1. Zr$_{2}$S$_{5}$ [#11]: r2SCAN+rVV10 density 3.95 g/cm³, energy above the convex hull of competing phases 8 meV per atom, cohesive energy 5.49 eV per atom [experiment: Zr2S5 (phase not stated): density = 4.1 g/cm³]
2. GaHfO$_{3}$ [#14], spin polarization neglected: DFT-r2SCAN density 7.98 g/cm³, cohesive energy 6.51 eV per atom
3. Ba$_{3}$LaCuAs$_{4}$ [#31], spin polarization neglected: DFT-r2SCAN density 5.33 g/cm³, cohesive energy 4.02 eV per atom
4. Fe$_{3}$TiO$_{6}$ [#8]: r2SCAN+U density 4.56 g/cm³, energy above the convex hull of competing phases 116 meV per atom
5. GaAlTeSe$_{2}$ [#9]: rev-vdW-DF2 density 4.70 g/cm³, energy above the convex hull of competing phases 51 meV per atom
6. Mn$_{4}$GaGe [#187]: DFT-r2SCAN density 6.94 g/cm³, energy above the convex hull of competing phases 14 meV per atom, cohesive energy 3.45 eV per atom, DOS at E$_{F}$ 0.47 per eV per atom
7. MnVN [#129]: DFT-r2SCAN density 6.46 g/cm³, cohesive energy 5.07 eV per atom, DOS at E$_{F}$ 0.37 per eV per atom
8. Fe$_{12}$ThO$_{20}$ [#196]: DFT-r2SCAN density 4.25 g/cm³, energy above the convex hull of competing phases 177 meV per atom, cohesive energy 5.34 eV per atom
9. MoGa2Si [C2]: DFT-r2SCAN density 6.93 g/cm³, energy above the convex hull of competing phases 127 meV per atom, cohesive energy 4.15 eV per atom, DOS at E$_{F}$ 0.45 per eV per atom
10. K$_{5}$HfO$_{3}$N [#61]: r2SCAN+rVV10 density 3.49 g/cm³, energy above the convex hull of competing phases 106 meV per atom, cohesive energy 4.07 eV per atom
11. Ni2InRuO6 [R3]: r2SCAN+U density 6.62 g/cm³, energy above the convex hull of competing phases 32 meV per atom
12. CuSnP [#186]: r2SCAN+rVV10 density 5.93 g/cm³, energy above the convex hull of competing phases 192 meV per atom, cohesive energy 3.62 eV per atom, DOS at E$_{F}$ 0.23 per eV per atom
13. Ti$_{24}$CrAl$_{7}$ [#187]: DFT-r2SCAN density 4.35 g/cm³, energy above the convex hull of competing phases 23 meV per atom, cohesive energy 4.64 eV per atom, DOS at E$_{F}$ 0.56 per eV per atom
14. Co3Cu5 [P-3m1]: DFT-r2SCAN density 9.17 g/cm³, energy above the convex hull of competing phases 15 meV per atom, cohesive energy 4.19 eV per atom, DOS at E$_{F}$ 0.44 per eV per atom
15. BiNi$_{2}$AlO$_{6}$ [#146]: r2SCAN+U+rVV10 density 7.12 g/cm³, energy above the convex hull of competing phases 40 meV per atom
16. PbF$_{2}$ (lead(II) fluoride) [#136]: DFT-r2SCAN density 6.64 g/cm³, energy above the convex hull of competing phases 95 meV per atom, cohesive energy 3.99 eV per atom [experiment: PbF2 (phase not stated): density = 8.24 g/cm³ (293 K, one of two values), cohesive energy = 3.51 eV per atom (heats of formation)]